Q: What does DFT (PBE) give for Al5Ti3 (space group Pmmm, #47)?
A: The density of states within about 0.4 eV of the Fermi level is 0.593 states/eV per atom.

Task: estimate the DFT (PBE) result for the (0001) surface of beta-MoSi2 (space group P6222) (4.4 Å film).
Answer: mean distance to the nearest neighbour 2.517 Å, distance between the film's outermost nuclei 2.196 Å and shortest distance between two atoms 2.517 Å

Task: estimate the HSE06@PBE result for a two-dimensional (2D) nanosheet of MoSeTe (space group R3m, #160) (thickness of 3 layers).
Answer: theoretical band gap 0.56 eV

Q: What does DFT-LDA give for Ti3HfSi8 (space group C222, #21)?
A: The lattice constant a is 8.225 Å, the lattice constant b is 8.542 Å and the lattice constant c is 4.789 Å.

Task: estimate the rev-vdW-DF2 result for a (11-20)-oriented surface of TaHfCN (space group R3m, #160) (6.3 Å thick layer) (remark: doubtful: it includes the strain energy of another functional's geometry).
Answer: surface energy 3.45 J/m²

Q: What does DFT (PBEsol) give for Al2Lu5LaO12 (space group Cm, #8)?
A: The volume is 12.7 Å³ per atom.

Q: What does HSE06@PBE give for the (11-20) surface of CdZnSe2 (space group R3m) (4.1 Å film)?
A: The electron affinity is 3.38 eV.

Task: estimate the revPBE result for the (110) surface of Cu (space group Fm-3m) (5.1 Å film) (remark: doubtful).
Answer: density of states within about 0.2 eV of the Fermi level 0.381 states/eV per atom

Task: estimate the DFT (PBEsol) result for a (11-20)-oriented surface of rhombohedral silver antimony telluride (8.6 Å thick layer).
Answer: mean distance to the nearest neighbour 2.822 Å, distance between the film's outermost nuclei 6.456 Å and shortest distance between two atoms 2.792 Å

Task: estimate the DFT-LDA result for a slab model of the (0001) surface of Ag (silver) (approximately 7 Å thick, with Au on the outermost Ag sites).
Answer: density of states within about 0.2 eV of the Fermi level 0.301 states/eV per atom

Q: What does DFT-LDA give for In3Sb (space group Pmm2)?
A: The theoretical band gap is 0.00 eV.

Q: What does MS2 give for the neutral point defect Ga(i) in Ga2CO (space group P3m1, #156) (supercell of 36 atoms)?
A: The density of states within about 0.4 eV of the Fermi level is 0.057 states/eV per atom.

Q: What does MACE-MPA-0 (machine-learned potential) give for a (110)-oriented surface of GeSiO4 (space group C2221, #20) (15.2 Å thick layer)?
A: The surface energy is 0.92 J/m².

Q: What does DFT (PBEsol) give for AlInSc3N5 (space group I4mm, #107) (remark: doubtful: the gap is so narrow that the bands may be inverted)?
A: The mean electron effective mass is 0.24 electron masses.

Task: estimate the RPBE result for a (001)-oriented surface of rock-salt zirconium nitride (11.5 Å thick layer).
Answer: density of states within about 0.2 eV of the Fermi level 0.350 states/eV per atom

Task: estimate the DFT (PBE) result for a (11-20)-oriented surface of AlGaB2N4 (space group P3m1, #156) (5.8 Å thick layer).
Answer: ionization potential 5.08 eV

Q: What does MACE-MPA-0 (machine-learned potential) give for a neutral N vacancy (site 3 of 3) in Ti2CN (space group Amm2) (24-atom cell, from the pure elements)?
A: The formation energy is 3.08 eV.

Q: What does DFT (PBEsol) give for the point defect S(I) in KIF4 (potassium tetrafluoroiodate) (space group Fmmm, #69) (1/4 substitution)?
A: The net spin moment of the cell is 1 μB and the largest spin moment on one atom is 0.404 μB.

Q: What does MACE-MPA-0 (machine-learned potential) give for ZrHfLi4O6 (space group C2, #5)?
A: The volume is 10.3 Å³ per atom.

Task: estimate the vdW-DF-C09 result for a two-dimensional (2D) nanosheet of Ag4BrClI2 (space group I4mm, #107) (1 monolayer) (remark: doubtful).
Answer: ionization potential 6.36 eV

Q: What does PBE0@PBE give for Sb substituting for S in S (space group P3121) (1 in 27)?
A: The theoretical gap between filled and empty levels is 2.326 eV, the net spin moment of the cell is 1 μB and the largest spin moment on one atom is 0.291 μB.

Q: What does r2SCAN+SOC give for a two-dimensional (2D) nanosheet of NbTa3S8 (space group P-3m1, #164) (thickness of 3 layers) (remark: doubtful)?
A: The density of states within about 0.2 eV of the Fermi level is 0.490 states/eV per atom.

Q: What does r2SCAN meta-GGA give for a (001)-oriented surface of FeSb2 (iron diantimonide) (space group Pnnm, #58) (6.2 Å thick layer) (remark: doubtful)?
A: The work function is 4.34 eV.

Q: What does DFT (PBE) give for the point defect Pb(In) in WZ indium phosphide (1/18 substitution) (remark: doubtful)?
A: The substitution energy is 1.28 eV.

Task: estimate the GLLB-SC result for AuAsP2Se7 (space group C2).
Answer: mean electron effective mass 0.44 electron masses

Q: What does HSE06@PBE give for the neutral point defect Sr(Ba) in SrBaO2 (space group C2/m, #12) (36-atom supercell under -3.6% (11-20) biaxial strain ({110} of the parent cubic lattice))?
A: The theoretical widest gap near the Fermi level is 3.913 eV and the theoretical gap between filled and empty levels is 3.913 eV.

Q: What does MS2 give for Sn3MoS8 (space group R-3m, #166)?
A: The density of states within about 0.4 eV of the Fermi level is 0.453 states/eV per atom.

Task: estimate the DFT (PBE) result for GaAlSc3YN6 (space group C2, #5).
Answer: volume 11.5 Å³ per atom

Task: estimate the DFT (PBEsol) result for Co4AlSiO8 (space group F-43m).
Answer: formation energy -1.61 eV per atom

Task: estimate the DFT-LDA result for Zn substituting for Mn in MnCr2S4 (space group I41/amd) (1 in 4) (remark: doubtful: the moment doesn't fit the electron count, so bands are partly filled on this k-mesh).
Answer: net spin moment of the cell 36.57 μB and largest spin moment on one atom 3.766 μB

Q: What does r2SCAN meta-GGA give for ZnMg4O5 (space group C2/m, #12)?
A: The shortest distance between two atoms is 2.090 Å.

Task: estimate the DFT (PBEsol) result for a (100)-oriented surface of Al2In3P5 (space group I-4m2, #119) (6.1 Å thick layer).
Answer: electron affinity 4.93 eV